First-principles data

crystal; symmetry; case; method; remark; work function [eV]
NiCu5Al6; Cmmm; (010) surface, 18.5 Å film; r²SCAN; doubtful: the k-mesh, or the interpolation on it, may be too coarse; 4.67
RhNi2Te6; P-31m, #162; (10-10) surface plane, 5.8 Å thin film; r²SCAN+rVV10; -; 5.17
Rb2PdPtO4; Amm2; (010) surface, 4.9 Å film; GGA-PBEsol; -; 3.07
TiRuRhZn; P4mm, #99; (110) surface plane, 4.3 Å thin film; GGA-PBEsol; -; 4.68
V2FeGa; Ama2, #40; (110) surface plane, 9.3 Å thin film; GGA-PBEsol; -; 4.41
SrNi4Ga2; I4/mcm, #140; (101) surface plane, 13.1 Å thin film; r²SCAN; -; 3.37
NbGa; I41/amd, #141; (001) surface plane, 19.7 Å thin film; r²SCAN; -; 4.02
Sr2Pd2Bi3; -; (100) film, about 11 Å thick (on the ordered crystal's own axes), with Sb for the outermost Bi; LDA; -; 3.00
Mg4PdZn2; R-3m; (0001) surface, 14.4 Å film; BEEF-vdW; -; 3.59
HfIrSn; F-43m; (110) surface, 11.1 Å film; GGA-PBEsol; -; 4.20
La3ZnAl3Si2; P-62m, #189; (10-10) surface plane, 6.2 Å thin film; HISS; -; 2.50
YSi2; -; (10-11) slab, slab thickness of about 8 Å; rev-vdW-DF2; -; 4.28
TiTaAl4; Cmcm, #63; (010) surface plane, 18.2 Å thin film; WC; -; 3.95
Y6SbTe3S2; C2/m, #12; (010) surface plane, 12.3 Å thin film; GGA-PBEsol; -; 2.93
VMo11; Immm, #71; (001) surface plane, 19.8 Å thin film; r²SCAN+D3(BJ); -; 4.58
RuIr2NiAl4; P4mm, #99; (110) surface plane, 10.5 Å thin film; BLYP; -; 4.33
CuIn; P6/mmm, #191; (10-10) surface plane, 10.7 Å thin film; WC; -; 4.16
TaWAu; P4/nmm, #129; (100) surface plane, 4.9 Å thin film; r²SCAN; -; 4.08
Pd5AuIn6; P2/m, #10; (001) surface plane, 7.0 Å thin film; HSEsol; -; 4.57
SrLa4Te5; I4/mmm; (100) surface, 6.8 Å film; r²SCAN; -; 2.64
Mg2Sn5; P4/mbm, #127; (101) surface plane, 7.7 Å thin film; GGA-PBEsol; -; 3.92
Y2Co3Ge; P63/mmc, #194; (10-10) surface plane, 9.0 Å thin film; GGA-PBEsol; -; 3.01
Sc4SbBi3; P2/c, #13; (110) surface plane, 10.6 Å thin film; r²SCAN+SOC; -; 4.15
PtB; -; (11-20) slab, thickness ~9 Å, Ag replacing the outermost Pt atoms; GGA-PBEsol; -; 4.11